Simulation summary

| Formula | Space group | Case | Theory | Remark | Result |
|---|---|---|---|---|---|
| Ti2PdCu2 | P4/nmm | (110) surface | RPBE | - | E_ad of Cl using RPBE -1.989 eV; OH adsorption energy (RPBE) -1.66 eV; RPBE adsorption energy of Cl relative to that of OH -0.33 eV |
| Ba2ZnO3 | C2/c | (10-1) surface | the study of adsorption in HSE06 (starting from r²SCAN's structures) | at this coverage | HSE06-calculated hydrogen adsorption energy ΔE_H 0.37 eV |